DFT results

crystal & symmetry & functional & result \\
\hline
HfGeSe & No. 129 & r2SCAN meta-GGA & reflectivity for light of wavelength 450 nm 43 %; reflectivity for light of wavelength 550 nm 42 %; reflectivity for light of wavelength 633 nm 39 %; reflectivity for light of wavelength 650 nm 40 % \\
K$_2$CoCl$_2$F$_4$ & No. 12 & r²SCAN+U & average cobalt spin moment with its induced spin polarisation included 1 Bohr magnetons \\